* SiHI$_{3}$* → SiI$_{3}$* + H* on the Si-terminated NbSi$_{2}$(10$\bar{1}$2) surface: harmonic transition-state theory on RPBE//rev-vdW-DF2 (remark: the path may rise further; only an estimate, as no saddle converged) log10 of the backward rate constant in s⁻¹ (300 °C, per site at unit coverages) 4.8, log10 of the reaction probability per collision from the gas (300 °C) -6.7
* bixbyite In$_{2}$O$_{3}$ (space group Ia$\bar{3}$, #206), vacancy on the In sublattice ($\mathrm{V_{In}}$), charge +1, spin 1, on the In site with 6 O at a mean 2.19 Å, about C1 symmetry, nucleus: In with 6 O at 2.12 to 2.47 Å, 4.17 Å from the atom with the most spin, mean of 2 alike: HSE06 hybrid DFT (remark: a lower, rearranged state exists; the state is in doubt; the isotropic part lacks core polarization) principal ¹¹⁵In hyperfine value (smallest in size) -15.2 MHz, principal ¹¹⁵In hyperfine value (middle in size) -16.1 MHz, principal ¹¹⁵In hyperfine value (largest in size) -16.4 MHz
* H atom transfer from adsorbed CH$_{2}$C(CH$_{2}$)NH$_{2}$ to the Al-terminated θ-CuAl$_{2}$(001) surface, leaving CH$_{2}$C(CH$_{2}$)NH*: RPBE//rev-vdW-DF2 (remark: not checked against measurements; the surface itself rearranges) reaction energy (each species adsorbed separately) -0.46 eV
* Mo(110) clean surface, reaction MoCl4* → MoCl3* + Cl* (further dissociation; following MoCl5 → MoCl4* + Cl*; the grafted Mo is bonded to four Mo of the surface), surface cell area 1.12 nm²: RPBE//r2SCAN+rVV10 (remark: not checked against measurements) reaction energy (to the product, at the best site found) 0.22 eV
* B on N's site in free-standing monolayer h-BN: rev-vdW-DF2 most stable charge with Fermi level in mid gap 0.00 e
* monoclinic Ga$_{2}$O$_{3}$, Ag at the Ga position ($\mathrm{Ag_{Ga}}$), Ga sublattice position coordinated by 6 O atoms, mean separation 2.00 Å, total spin magnetization 2 μB (charge state 0), 1 μB (charge state -1): HISS (remark: from an extrapolated curve; such barriers missed their lab check, and real ones can be far lower) classical capture barrier from the configuration-coordinate curves (electron capture at charge 0) 0.66 eV
* Cp adsorbed on Si-terminated hexagonal MoSi2(10-11): optB88-vdW//rev-vdW-DF2 (remark: the same calculation in rev-vdW-DF2 missed its lab check) formation energy (against CH4(g) and H2(g)) 5.36 eV
* transition state in the aqueous cleavage of the In-O bond of [In(OH)3-OSi(OH)3]⁻ (a cluster model of a silicate of In) by acid hydrolysis with H3O⁺, 3 further explicit waters, etchant at 1 mol/L, hydrolysis; at this point: In-O breaks: B3LYP-D4/C-PCM In-O distance (bond to the leaving group) 3.168 Å, magnitude of the imaginary frequency 61 cm-1
* Zr (hcp) bicrystal with a (30$\bar{3}$2) symmetric tilt boundary, rotation axis [1$\bar{2}$10]: r2SCAN meta-GGA (remark: not checked against measurements; r2SCAN puts another bulk phase lower; a lower structure may exist; may depend on the cell's size) work of separation 2.94 J/m²
* amorphous InGaZnO_x (In/Ga/Zn molar ratio 3/2/1), O atom (bonded to 2 In and 1 Ga at 1.85 to 2.17 Å), no defects, quench #2: LAK on r2SCAN geometries (remark: such values missed their lab check; a learned potential made the glass) quadrupole coupling C_Q of ¹⁷O 4.72 MHz
* a-Al$_{2}$O$_{3}$ slab with 7.2 surface OH per nm², H2 adsorbed on a full inhibitor layer of butylphosphonic acid (bound by BuPO3H2 + OH* → PC4H10O3* + H2O; 5.4 per nm²), 1.11 nm² surface unit cell: transition-state theory on r2SCAN+rVV10 (remark: this method missed its lab check on layers' densities and losses; one patch of a glass that a learned potential made; the reference surface relaxed to a lower form; the slab has a lower form) log10 of the rate constant of molecular desorption in s⁻¹ (350 °C) 13.0, log10 of the rate constant of molecular desorption in s⁻¹ (450 °C) 12.9
* O* on Ir(111) with 5.8 pre-adsorbed CO* per nm², 1.03 nm² surface supercell: RPBE//rev-vdW-DF2 (remark: the same calculation in rev-vdW-DF2 missed its lab check on clean surfaces) formation energy (against H2O(g) and H2(g)) 0.97 eV, change in adsorption energy from the clean surface (positive if weaker) 0.12 eV
* gas-phase reaction GeMe3(OCH2CF3) → GeMe3 + OCH2CF3: r2SCAN-D4//PBE0-D3(BJ) (remark: not checked against measurements) bond dissociation enthalpy at 298 K 381.5 kJ/mol
* amorphous InGaZnO_x (In/Ga/Zn molar ratio 5/1/3), Zn atom (bonded to 4 O at 1.92 to 2.17 Å), no defects, quench #4: HSE06 on r2SCAN geometries (remark: such values missed their lab check; a learned potential made the glass) quadrupole coupling C_Q of ⁶⁷Zn 22.0 MHz
* isolated Be⁰–Fe⁰ atom pair, lowest potential curve found, separated-atom asymptote set to zero: scalar-relativistic Hartree-Fock (remark: not checked against measurements) interaction energy (0.35 Å apart) 623.0 eV, interaction energy (0.4 Å apart) 443.2 eV, interaction energy (0.45 Å apart) 326.5 eV, interaction energy (0.5 Å apart) 246.0 eV, interaction energy (0.6 Å apart) 142.4 eV, interaction energy (0.7 Å apart) 83.04 eV
* InGaZnO$_{4}$ (space group P2/m, #10), F interstitial ($\mathrm{F_{i}}$), ordered cation arrangement, net magnetization 2 μB (q = +1), 1 μB (q = 0), local-minimum rather than ground-state structure for q = 0: r2SCAN meta-GGA (remark: the same atoms are lower as another defect; one charge would lose its carrier to a band; this method missed its lab check) transition level above valence band (+1/0) -0.18 eV, transition level below conduction band (+1/0) 1.97 eV
* orthorhombic antipolar ZrO$_{2}$ (space group No. 61, Pbca) containing barium on 3.12% of its cation sites and charge-balancing oxygen vacancies on 1.56% of its O sites, coherent with the (111) plane of the polar phase at -2% biaxial strain, in its own most stable orientation, one SQS supercell (Zr$_{31}$BaO$_{63}$): r2SCAN meta-GGA (remark: not checked against measurements) energy relative to the polar Pca21 film -23.5 meV per formula unit
* gas-phase ion-pair formation e⁻ + InMe2(NSi2H6) → InMe2⁺ + NSi2H6⁻ + e⁻: r2SCAN-D4//ωB97X-D3(BJ) (remark: not checked against measurements) thermochemical threshold energy at 0 K 6.47 eV
* reaction Ir(Cp)* + H* → Ir* + CpH* on Al/Ir-terminated IrAl(110): rev-vdW-DF2 (remark: this method missed its lab check; only an estimate, as no saddle converged) activation barrier from the separately adsorbed reactants 2.70 eV
* SiMe3(NHSiMe3) adsorbed on α-quartz SiO2(0001) with 9.7 geminal silanols per nm², coverage 0.70 × 10¹⁴ cm⁻², molecular state: RPBE-D3//r2SCAN+rVV10 (remark: the same calculation in r2SCAN+rVV10 missed its lab check) adsorption energy (negative if bound) -0.67 eV
* amorphous ZrO2, reaction Zr-O + NH3 → Zr-NH2 + H-O of one molecule with one Zr-O bond, at one 2.02 Å bond picked as typical, with the attacked Zr bonded to 7 O, and the leaving O to 3 Zr at angles of 107° and 145° to the bond: PBE0-D3(BJ) on r2SCAN+rVV10 geometries (remark: not checked against measurements; a learned potential made the glass; other bonds change too; the search is unsure in glasses with a metal) energy of the molecule beside the bond before it reacts (relative to the free gas and the empty glass) 1.63 eV
* ZnS (space group P63mc), inclusion of four cubically stacked layers on (0001), both faces together: HSE06 on r2SCAN geometries (remark: not checked against measurements) fault energy -12.7 mJ/m²
* aqueous Al–O hydrolysis (cluster: Al(OH)$_{2}$(H$_{2}$O)-OAl(OH)$_{2}$(H$_{2}$O), model for: Al$_{2}$O$_{3}$, reagent: H2O, assisting species: NH$_{3}$), hydrolysis reaction, 3 additional explicit waters, etchant concentration 1 mol/L: r2SCAN-D4/SMD//B3LYP-D4 (remark: this method missed its lab check; the metal has fewer neighbors than in many solids, so may react far more easily than its film; the metal may hold too few waters; ωB97M-V's barriers on metals are below measured ones; forms with a further bridge, which can be much lower, were left out) Gibbs energy barrier at 25 °C (largest rise from the reactants or any minimum reached first) 38.4 kJ/mol, log10 of the Eyring rate per bond in s⁻¹ (25 °C, 1 mol/L of etchant) 6.1
* polar orthorhombic (Pca21) Hf0.5Zr0.5O2 with Er on 6.25% of the cation sites and compensating vacancies on 1.56% of the O sites, stress-free, one quasi-random Hf15Zr15Er2O63 cell, uniform polarization reversal with the polar and spacer layers swapping roles: DFT (PBEsol) (remark: the same calculation in r2SCAN+rVV10 missed its lab check; real films switch at far lower fields) intrinsic coercive field from the path's steepest slope (forward) 10.4 MV/cm, intrinsic coercive field from the path's steepest slope (backward) 8.8 MV/cm
* amorphous form of MgSiO$_{3}$: DD-PBE0 on r2SCAN+rVV10 cells (remark: a learned potential made the glass) computed gap with tail states 7.84 eV
* gas-phase silylation Rh(C2H4)2Cp + SiH4 → Rh(C2H4)2(SiH3) + CpH: transition-state theory with Eckart tunneling on ωB97M-V//ωB97X-D3(BJ) (remark: not checked against measurements; a lower saddle may exist) log10 of the reaction probability per collision (100 °C, high-pressure limit) -24.1, log10 of the reaction probability per collision (200 °C, high-pressure limit) -19.9, log10 of the reaction probability per collision (300 °C, high-pressure limit) -17.1, log10 of the reaction probability per collision (400 °C, high-pressure limit) -15.2
* HfF$_{4}$(100) slab, reaction HfBr* + F* + SiBr4(g) → HfBr2* + SiFBr3(g) at a top Hf atom (originally bonded to 6 F), surface unit cell of 1.52 nm²: HSE06-D3(BJ)//r2SCAN+rVV10 (remark: not checked against measurements; a state may be metastable) reaction energy of the ligand's uptake -0.14 eV
* Mo at the (10-13)[1-210] symmetric tilt grain boundary in hcp Ru, substituting for Ru, 1.5 solute atoms per nm²: r2SCAN meta-GGA shortest Mo-Ru distance 2.72 Å, Bader charge of the Mo solute 0.84 e, expansion normal to the boundary, relative to the clean one 0.01 Å
* TiI4* + SiH3* → TiI3* + SiH3I* step on the (111) surface of C54-phase TiSi2 with Si termination: harmonic transition-state theory on rev-vdW-DF2 (remark: this method missed its lab check on barriers; a pose with a barely broken bond is lower) log10 of the backward rate constant in s⁻¹ (300 °C, per site at unit coverages) 7.0
* single Ta atom adsorbed on monolayer 1T-HfS$_{2}$, prior to any reaction with the substrate: r2SCAN+rVV10 (remark: this method missed its lab check) binding energy against the free atom (positive if bound) 5.18 eV
* gas-phase dissociation SeMe(SH)⁺ → Se(SH) + CH3⁺: ωB97M-V//ωB97X-D3(BJ) (remark: not checked against measurements) dissociation energy at 0 K 3.87 eV
* antipolar orthorhombic (Pbca) HfO2 with Si on 3.12% of the cation sites, stress-free, one quasi-random Hf31SiO64 cell: r2SCAN+rVV10 (remark: not checked against measurements) shortest edge of the pseudocubic cell 4.980 Å, middle edge of the pseudocubic cell 5.045 Å, longest edge of the pseudocubic cell 5.203 Å